a-InGaZnO₄ obtained at a quenching rate of 270 K ps⁻¹, H atom (neighbours In at 1.79 Å (which has 5 O), Zn at 1.96 Å (3 O); nearest O at 2.50 and 2.74 Å) at an O vacancy holding one H (charge 0; as H on metal; the missing O was bonded to 2 In and 1 Ga; nearest metals Ga at 1.9 Å, In at 2.3 Å, Zn at 2.7 Å, In at 2.7 Å and In at 3.6 Å) / DFT-r2SCAN (remark: not checked against measurements; a learned potential made the glass; it may ionize in a larger cell; this form is never the stable one in HSE06) / ¹H a_iso 53.4 MHz / smallest-magnitude principal value of the ¹H hyperfine tensor 49.6 MHz / ¹H hyperfine interaction along the principal axis of second-strongest coupling 50.2 MHz / principal value of A(¹H) with the largest magnitude 60.5 MHz
amorphous In-Ga-Zn oxide (In:Ga:Zn = 1:4:1), H atom (neighbours Ga at 1.60 Å (which has 3 O), Ga at 2.07 Å (3 O); nearest O at 2.62 and 2.81 Å) at an O vacancy holding one H (charge 0; as H on metal; the missing O was bonded to 2 Ga and 1 Zn; nearest metals Ga at 1.8 Å, Ga at 1.9 Å, Zn at 2.1 Å, Zn at 3.5 Å and In at 3.7 Å) / DFT-r2SCAN (remark: not checked against measurements; a learned potential made the glass; it may ionize in a larger cell; this form is never the stable one in HSE06) / ¹H a_iso -20.2 MHz / smallest-magnitude principal value of the ¹H hyperfine tensor 9.3 MHz / ¹H hyperfine interaction along the principal axis of second-strongest coupling -34.9 MHz / principal value of A(¹H) with the largest magnitude -35.0 MHz